Simulation summary

[BEEF-vdW] manganese cobalt boride MnCoB2 in Pmc21, neutral Mn-on-Co antisite, 32-atom simulation cell: density of electronic states g(E) within roughly 0.4 eV on either side of the Fermi level = 0.644 states/eV per atom, spin polarization near E_F = -31.10 %, total spin moment m_s of the cell = 18.43 μ_B, max. atomic spin moment m_s = 1.937 μ_B
[r2SCAN meta-GGA] LaV6Sn6 in P6/mmm, (10-11) surface, 8.4 Å film: workfunction = 4.46 eV
[DFT (PBEsol)] CoPtNi2SiGe in Imm2: density of electronic states g(E) within roughly 0.4 eV on either side of the Fermi level = 0.736 states/eV per atom, enthalpy of mixing ΔH_mix from the P4mm end members CoPtNi2Ge2 and CoPtNi2Si2 = 6.579 meV/atom
[PBEsol+DMFT] zirconium manganese germanide ZrMn6Ge6 in P6/mmm, (10-11) facet, 3.8 Å slab: theoretical band-gap energy = 0.00 eV
[r²SCAN+D3(BJ)] Ga6Se5S in P3m1: cell length a = 3.727 Å, unit-cell edge length c = 23.97 Å
[DFT-LDA] Pd8AgGa2 intermetallic in C2/m, (110) facet, 11.4 Å slab (remark: doubtful: it includes the strain energy of another functional's geometry): specific surface energy = 2.03 J/m2
[r2SCAN meta-GGA] Ni2Ge in P63/mmc: density of electronic states g(E) within roughly 0.4 eV on either side of the Fermi level = 0.545 states/eV per atom
[PET-OMAD-S (machine-learned potential)] Pb8Sn2Se6TeS3 in Pm: bulk elastic modulus = 48 GPa